Computed values

## CmCl₃ in P6₃/m
DFT-r2SCAN results
volume: 25.0 A^3/atom

## Mn4Ir2Co4NiPdGa4 in I-42m
DFT-r2SCAN results
volume: 12.7 A^3/atom

## AuCuPdSn₂ in P3m1
DFT-r2SCAN results
volume: 18.9 A^3/atom

## Cd₆S₂Se₃Te in P31m
MACE-MPA-0 (machine-learned potential) results
volume: 29.8 A^3/atom

## MnNbRuTi in P4mm
DFT-r2SCAN results
volume: 14.4 A^3/atom

## Au₅Ca₆Pd in Cmmm
DFT-PBEsol results
volume: 22.4 A^3/atom

## Au₂Pd₂Zn in Fmmm
DFT-HSE06 results
volume: 15.7 A^3/atom

## NbNiSn in F4̄3m
DFT (LDA) results
volume: 17.1 A^3/atom

## Sr4Sn2Sb3P in Cm
PET-OMat-S (machine-learned potential) results
volume: 34.0 A^3/atom

## Cd2Hg3S2Se3 in Cm
Stillinger-Weber (force field) results
volume: 26.7 A^3/atom

## Hf₂N₃NbZr in R3m
DFT-r2SCAN results
volume: 13.1 A^3/atom

## baria in F4̄3m
AM05 results
volume: 25.7 A^3/atom

## fluorite-type neptunium dihydride
DFT-HSE06 results
remark: not the ground state; doubtful: the cells may be in different spin or electronic states, so their differences needn't come from the stated change
volume: 11.7 A^3/atom

## AgY₅ in P4/mmm
r²SCAN+SOC results
volume: 30.3 A^3/atom

## Bi5SbSe2Te7 in Cm
HSE06+D3 results
volume: 32.9 A^3/atom

## CdScTa in Fmm2
DFT-PBEsol results
volume: 19.5 A^3/atom